DFT results

Crystal, Space group, System, Functional, Remark, Result
amorphous InGaZnO4 with 6.9 OH groups/nm², -, "surface O atom (bonded to H and Ga, and to Si of the adsorbate; 0.2 Å above the adsorbate-free surface's top heavy atom) beside intact adsorbed SiH2I2, adsorbed at an areal density of 0.86/nm²", r2SCAN+rVV10, "one small patch, and a learned potential made the glass; the surface is metastable, as it has a lower form; at best metastable, as a reacted form is lower", O–H bond length 0.97 Å; O–Ga bond length 1.89 Å; substrate–adsorbate bond distance d(O–Si) 1.90 Å
Ta3P, "P4_2/nbc, no. 133", -, rev-vdW-DF2, -, ω_max (no LO–TO splitting) 386 cm^-1; phonon zero-point energy 0.034 eV atom⁻¹; molar vibrational entropy at 298 K (per mole of formula units) 130.3 J/(mol K)
wurtzite Al0.67Sc0.33N(0001) film sandwiched between two Pt(111) electrodes under short-circuit boundary conditions, -, "8 cation planes thick, ordered alloy with zigzag chains of the rarer cation, fcc Pt strained to fit the film, abrupt single-domain model, with 1/3 N removed for each outermost cation at its top interface, polarized toward the top interface, planes counted from the interface that the polarization points away from", r2SCAN+rVV10, not checked against measurements, Bader charge averaged over the cations in cation plane 1 2.23 e; Bader charge averaged over the cations in cation plane 2 2.23 e; Bader charge averaged over the cations in cation plane 3 2.23 e; Bader charge averaged over the cations in cation plane 4 2.23 e; Bader charge averaged over the cations in cation plane 5 2.23 e; Bader charge averaged over the cations in cation plane 6 2.22 e
NiYC2, "Amm2, no. 38", "structure optimized with r2SCAN, axes chosen so that c > b > a", r2SCAN + spin-orbit coupling + Boltzmann transport with a constant relaxation time, the same calculation in r2SCAN missed its lab check on Hall coefficients for a constant mean free path; the lattice has imaginary phonons at 295 K in one or more functionals; a component's sign depends on the scattering that is assumed; so anisotropic that a polycrystal's value can lie far from the mean, "normal Hall coefficient at 295 K (low field along a, negative for n-type conduction) 31.3 ×10⁻¹⁰ m³/C; ordinary R_H at 295 K (H ∥ b, low-field limit, negative if electron-like) 0.363 ×10⁻¹⁰ m³/C; ordinary part of the weak-field Hall coefficient at 295 K for H//c (R_H < 0 if electron-like) 0.866 ×10⁻¹⁰ m³/C; direction-averaged ordinary low-field Hall coefficient R_H at 295 K (negative for electrons) 10.9 ×10⁻¹⁰ m³/C"
"tetragonal (P42/nmc) ZrO2 with Ge on 12.5% of the cation sites, with the dopants filling adjacent cation planes in turn, normal to the polar phase's b axis", -, "stress-free, Zr28Ge4O64 cell", HSE06, not checked against measurements, shortest pseudocubic lattice parameter 5.018 Å; intermediate pseudocubic lattice parameter 5.074 Å; length of the longest pseudocubic cell edge 5.164 Å
Si-terminated PtSi(011) slab (axes b < a < c) carrying adsorbed NH3, -, -, optB88-vdW//rev-vdW-DF2, the same calculation in rev-vdW-DF2 missed its lab check, adsorption energy ΔE_ads (exothermic negative) -1.15 eV
O in place of one Ni atom 1.6 Å below the Ni/Si-terminated NiSi(010) surface, -, "axes b < a < c, O relaxes off the site", RPBE on rescaled rev-vdW-DF2 geometries, the same calculation in rev-vdW-DF2 missed its lab check on pure metals, "ΔE_subst with H2O(g) → O + H2(g) as the O source and ferromagnetic Ni(s) as the Ni sink 0.57 eV; impurity segregation energy, E(this site) − E(same site type 5.0 Å deep) -2.11 eV"
O interstitial in amorphous In-Ga-Zn-O (In:Ga:Zn = 5:1:3), -, "at a site where it rests at charge 0 as a peroxide ion, with O bonded to In at 2.15 Å, In at 2.15 Å, Ga at 2.33 Å, and O bonded to Ga at 1.91 Å, In at 2.51 Å, Fermi level at the conduction band minimum, against ½O2", HISS, "a learned potential made the glass; not checked against measurements, and a related check on crystals missed; one site in one model", formation energy of the defect in the 0 charge state 0.68 eV; formation energy of the defect in the -2 charge state -1.61 eV
reaction CH* → C* + H* on Si/Ti-terminated C54-TiSi2(131) (axes a < b < c), -, -, optB88-vdW//rev-vdW-DF2, the same calculation in rev-vdW-DF2 missed its lab check, energy barrier for the surface reaction from the adsorbed initial state 1.61 eV
[Hf(OH)4(H2O)2](aq) + HSO3⁻(aq) + H⁺(aq) ⇌ [Hf(SO3)(OH)2(H2O)3](aq) + H2O, -, "ligand, in any protonation state: sulfite", PBE0-D3(BJ)/SMD//B3LYP-D4 with 12 explicit outer waters, "not checked against measurements, and ωB97M-V/SMD's mean absolute error on binding constants is 1.8 log units", decadic logarithm of K_eq at 25 °C 7.2
a-InGaZnO (In:Ga:Zn = 2:3:1), -, "O atom (bonded to 1 In and 2 Ga; 2.92 Å from the defect) at an O vacancy (charge 0; the missing O was bonded to 1 In and 2 Ga; nearest metals Ga at 1.5 Å, Ga at 1.5 Å, In at 2.3 Å, Ga at 2.7 Å and Ga at 3.5 Å)", r²SCAN, not checked against measurements; a learned potential made the glass; with the core hole its sign may differ, initial-state contribution to the O 1s binding energy shift from the average over O atoms in the defect-free film -0.02 eV; initial-state ΔBE(O 1s) vs. the same atom without the defect -0.31 eV
3C-SiC, "F-43m, no. 216", "Sb_C defect, charge state +1", PBEsol, -, Sb self-force constant (same in all directions) 26.2 eV/Å²